First-principles data

Crystal	Symmetry	System	Theory	Remark	Highest zone-center phonon frequency [cm⁻¹]
ordered Sn0.25Si0.25Ge0.5	Pm, monoclinic	uniaxial strain ∥ [010]: -1%	PET-OMAD-S (machine-learned potential)	without LO-TO splitting	371
AsIn6P3Sb2	P3m1, trigonal	-	r2SCAN	without LO-TO splitting	318
Ge3Y	Cmcm, orthorhombic	under biaxial strain of +0.8% in the (010) plane	MACE-MPA-0 (machine-learned potential)	without LO-TO splitting	199
NbSi6Ta2	C222, orthorhombic	-	PBEsol	without LO-TO splitting	407